DFT results

[SevenNet-0 (machine-learned potential)] Zr2LaNaO6 (I-42m, no. 121), +1.5% biaxial strain in the (001) plane: strain-induced change in total energy = 4.904 meV per atom, average in-plane normal stress (+ tensile, − compressive) = 3.678 GPa